Simulation summary

La8Sb3As2S3 [C2/m] | r²SCAN | mass density 5.881 g/cm^3 | average nearest-neighbor distance ⟨d_NN⟩ 3.092 angstrom | a-axis lattice constant 15.25 angstrom | b lattice parameter 8.832 angstrom | lattice parameter c 8.819 angstrom | lattice angle β of the conventional cell 125.0 degrees
Nb3VW3 [Cm] | GGA-PBEsol | mass density 13.06 g/cm^3 | average nearest-neighbor distance ⟨d_NN⟩ 2.693 angstrom | average distance from V to its 8 nearest neighbors 2.742 angstrom | average distance from Nb to its 8 nearest neighbors 2.763 angstrom
Zn3Tl2Se6 [R3] | GGA-PBEsol | mass density 6.426 g/cm^3 | average nearest-neighbor distance ⟨d_NN⟩ 2.480 angstrom | a-axis lattice constant 6.949 angstrom | lattice parameter c 20.00 angstrom | average distance from Tl to its 4 nearest neighbors 2.666 angstrom
Mg2CdHgTe3Se [P1] | r²SCAN | mass density 5.229 g/cm^3 | average nearest-neighbor distance ⟨d_NN⟩ 2.694 angstrom | a-axis lattice constant 6.387 angstrom | b lattice parameter 6.389 angstrom | lattice parameter c 7.838 angstrom | average distance from Te to its 4 nearest neighbors 2.812 angstrom